compound & case & functional & remark & result \\
\hline
clean RuAl(110) slab & Si atom (in ClSi; bonded to Cl, and to 2 Ru and Al of the surface) of reacted SiCl2 (split into ClSi (on Al and Ru) and Cl (on Al and Ru)), coverage 1.00 per nm² & r2SCAN+rVV10 & other products may be lower & silicon–chlorine bond length 2.05 Å; shortest adsorbate–surface Si–Ru distance 2.26 Å; distance from Si to the farthest surface Ru atom bonded to it 2.27 Å; silicon–aluminum bond distance to the surface 2.69 Å; height relative to the topmost heavy atom of the surface before adsorption 1.7 Å \\
pristine Cu(111) & Si atom (bonded to 2 Cl, and to 3 Cu of the surface) of intact adsorbed SiCl2, coverage 1.14 per nm² & r2SCAN+rVV10 & at best metastable, as a reacted form is lower & silicon–chlorine bond length 2.08 Å; shortest adsorbate–surface Si–Cu distance 2.27 Å; distance from Si to the farthest surface Cu atom bonded to it 2.78 Å; height relative to the topmost heavy atom of the surface before adsorption 1.8 Å \\
bare Si(100), with buckled dimers (p(2×2)) & Si atom (in ClSi; bonded to Cl, and to 3 Si of the surface) of reacted SiCl2 (split into ClSi (on Si) and Cl (on Si)), coverage 0.85 per nm² & r2SCAN+rVV10 & other products may be lower & silicon–chlorine bond length 2.07 Å; shortest bond length Si-Si (to the surface) 2.34 Å; longest bond length Si-Si (to the surface) 2.59 Å; height relative to the topmost heavy atom of the surface before adsorption 0.9 Å \\
hydroxylated α-Al2O3(0001), with 15.3 bridging OH per nm² & Si atom (in Cl3Si; bonded to 3 Cl, and to O of the surface) of the adsorbed product of the step O-H* + SiCl4 → O-SiCl3* + HCl, coverage 0.73 per nm² & r2SCAN+rVV10 & the product may have lower forms & silicon–chlorine bond length 2.06 Å; silicon–oxygen bond distance to the surface 1.58 Å; height relative to the topmost heavy atom of the surface before adsorption 1.9 Å \\